Computed values

rev-vdW-DF2 run on an adatom of Cu on free-standing monolayer InSe finished: most stable charge with Fermi level in mid gap = 1 e
dielectric-dependent range-separated hybrid r2SCAN run on interstitial selenium within the layer of free-standing single-layer 2H-WSe2 finished: most stable charge with Fermi level in mid gap = 0.00 e, highest stable charge = 2 e, lowest stable charge = -1 e
rev-vdW-DF2 run on P_S in free-standing monolayer GaS finished: most stable charge with Fermi level in mid gap = -1 e
r2SCAN+rVV10 run on substitutional niobium on the tungsten sublattice of a suspended 2H-WS2 monolayer at 2% compressive biaxial strain finished: most stable charge with Fermi level in mid gap = -1 e
HSE06 run on I on S's site in free-standing monolayer 2H-MoS2 (remark: a further charge may be stable; a charge is only barely stable) finished: most stable charge with Fermi level in mid gap = 1 e, highest stable charge = 1 e, lowest stable charge = -1 e
r2SCAN+rVV10 run on an adatom of Al on free-standing monolayer PdSe2 (pentagonal) finished: most stable charge with Fermi level in mid gap = 0.00 e
HSE06 run on Ti on Mo's site in free-standing monolayer 2H-MoTe2 (remark: a charge is only barely stable) finished: most stable charge with Fermi level in mid gap = -1 e, highest stable charge = 1 e, lowest stable charge = -2 e
rev-vdW-DF2 run on C substituting for Se in free-standing monolayer 2H-MoSe2 finished: most stable charge with Fermi level in mid gap = 0.00 e